First-principles data

compound, space group, method, result
Cu3PO4 (copper(I) phosphate), P-3m1, r²SCAN, Δa/a (%) per 1% ΔV/V 0.03; percent change in lattice parameter c per 1% change in volume 0.95
Cd4TeSe3, R3m, r2SCAN+rVV10, Δa/a (%) per 1% ΔV/V 0.34; percent change in lattice parameter c per 1% change in volume 0.32
Sr3Lu2O6, I4/mmm, r²SCAN, Δa/a (%) per 1% ΔV/V 0.29; percent change in lattice parameter c per 1% change in volume 0.41
CuTlPO4, C2/c, r²SCAN, Δa/a (%) per 1% ΔV/V 0.57; axial strain εb (%) at a volume strain of 1% -0.14; percent change in lattice parameter c per 1% change in volume 0.58
AgBaP, P63/mmc, r2SCAN+rVV10, Δa/a (%) per 1% ΔV/V 0.26; percent change in lattice parameter c per 1% change in volume 0.48
AlInSb2, R3m, r2SCAN+rVV10, Δa/a (%) per 1% ΔV/V 0.34; percent change in lattice parameter c per 1% change in volume 0.32
La2O2(CO3), C2/c, r²SCAN, Δa/a (%) per 1% ΔV/V 0.42; axial strain εb (%) at a volume strain of 1% 0.41; percent change in lattice parameter c per 1% change in volume 0.19
YCuIn, P-62m, r²SCAN, Δa/a (%) per 1% ΔV/V 0.31; percent change in lattice parameter c per 1% change in volume 0.39
hexagonal barium bromide, -, r2SCAN+rVV10, Δa/a (%) per 1% ΔV/V 0.29; percent change in lattice parameter c per 1% change in volume 0.43
Al2InN3, Cc, r²SCAN, Δa/a (%) per 1% ΔV/V 0.33; axial strain εb (%) at a volume strain of 1% 0.32; percent change in lattice parameter c per 1% change in volume 0.35
Nb5Ge3, I4/mcm, r²SCAN, Δa/a (%) per 1% ΔV/V 0.30; percent change in lattice parameter c per 1% change in volume 0.40
Sr6CdHf(BO3)6, R-3, r²SCAN, Δa/a (%) per 1% ΔV/V 0.41; percent change in lattice parameter c per 1% change in volume 0.18